{"formula": "ZrTiCo4", "sg": "F-43m", "xc": "PBEsol", "density of states within about 0.4 eV of the Fermi level [states/eV per atom]": 1.334, "shear modulus (Hill average) [GPa]": 106.5, "Young's modulus (Hill average) [GPa]": 274.9, "elastic constant C11 [GPa]": 334.3, "elastic constant C12 [GPa]": 161.4, "elastic constant C44 [GPa]": 122.4}
{"formula": "NiRu", "sg": "P4/nmm", "xc": "r²SCAN+rVV10", "computed band gap [eV]": 0.00}
{"formula": "TaPtSe4", "sg": "P-3m1", "case": "1 + 1 superlattice", "xc": "optB88-vdW", "elastic constant C33 [GPa]": 42.14, "elastic constant C44 [GPa]": 12.66, "Poisson's ratio (Hill average)": 0.268}
{"formula": "Zr2V2GeSi", "sg": "P4mm", "xc": "SevenNet-0 (machine-learned potential)", "energy of formation [eV per atom]": -0.73}